Compound	Space group	System	Functional	Largest Ge–ligand distance in the first coordination shell [Å]	Average Poisson strain [%]
orthorhombic ordered Sn0.25Ge0.5Si0.25O2	Cmmm, No. 65	+1.6% uniaxial strain along [010]	r²SCAN	1.914	-0.147